Computed values

Formula, System, Method, Remark, Result
amorphous InGaZnO4, "O atom (of a hydroxyl; neighbours Zn at 2.04 Å (which has 5 O), Ga at 2.17 Å (6 O), In at 2.32 Å (6 O); H at 0.986 Å; 0.99 Å from the defect) at interstitial H (charge +1; as a hydroxyl; nearest metals Zn at 2.2 Å, In at 2.6 Å, Ga at 2.7 Å, In at 2.8 Å and Ga at 2.9 Å), 1 eV broadening, energy scale calibrated to ZnO's measured peak", r2SCAN with a full core hole, such values missed their lab check; a learned potential made the glass, "oxygen K-edge photoabsorption onset (defined by σ reaching 0.25 Mb) 533.64 eV; normalized first moment of the O K-edge XAS spectrum over 528–548 eV 539.13 eV; X-ray absorption peak energy Ep (O K edge, 1st of 2 peaks) 536.9 eV; hν at the 2nd of 2 O K-edge absorption maxima 539.8 eV"
self-trapped-hole peroxide center with net charge +2 in amorphous In-Zn mixed oxide ([In]:[Zn] = 1:2), "on atoms within a few Å of an O site at the top of the valence band, originally bonded to Zn at 1.99 Å, In at 2.12 Å, In at 2.41 Å, Zn at 2.49 Å", r2SCAN meta-GGA, "a learned potential made the glass; not checked against measurements, and a related check on crystals missed; a single hole may be bound too weakly; one site in one model; includes a lasting rearrangement of the glass; a lower form of another sort isn't counted; the holes would rather be in the valence band", effective two-electron correlation energy (U_eff) -0.57 eV